First-principles data

Sr2Y2LiAgSe6 (Amm2) was studied in r2SCAN+SOC (remark: doubtful: it includes the strain energy of another functional's geometry), where its E_f equals -1.9 eV/atom.

Within OFR2, PdNiAuIn (Pmmm) (-1% biaxial strain in the (001) plane) (remark: doubtful) is found to have an avg. Fermi velocity v_F of 4.066 10⁵ m/s.

Si3GeS4 (Cm) was studied in r2SCAN+D3(BJ) (remark: doubtful: the gap is so narrow that the bands may be inverted), where its orientationally averaged effective hole mass (harmonic average) equals 0.229 mₑ.

Within PBEsol, SrCaBr4 (Cmmm) is found to have an orientationally averaged effective hole mass (harmonic average) of 1.802 mₑ.

Within HSE06, HfVN2 (P-6) (remark: doubtful: it includes the strain energy of another functional's geometry) is found to have an E_f of -1.2 eV/atom.

Within PBEsol, ScAuPtZn (F-43m) is found to have an elastic stiffness c44 of 50.22 GPa, a Drude plasma energy ħω_p averaged over directions of 6.745 eV, a direction-averaged ρλ of 8.798 10⁻¹⁶ Ω m² and a Poisson's ratio from the Hill-averaged bulk and shear moduli of 0.424.

Zr2AgSi (P4/mmm) was studied in HSE06, where its volume equals 18 Å³/atom.

Within HSE06, In3PS3 (Cm) is found to have a calculated E_g of 1.5 eV.

Within MACE-MPA-0 (machine-learned potential), MgHg6Se5Te2 (R3m) is found to have a bulk modulus K of 38 GPa.

Within r2SCAN, NbIr (P2/m) (remark: without LO-TO splitting) is found to have a highest Γ-point phonon frequency of 205 cm⁻¹.

Within LDA, RbScGeBr6 (P312) (remark: doubtful: it includes the strain energy of another functional's geometry) is found to have an E_f of -1.6 eV/atom.

Within PET-MAD-S 1.6+D3(BJ) (machine-learned potential), ScInN2 (R3m) ((0001)-plane biaxial strain: -1.5%) is found to have an elastic strain energy of 5.716 meV atom⁻¹ and a mean in-plane stress σ_∥ (positive = tensile) of -4.213 GPa.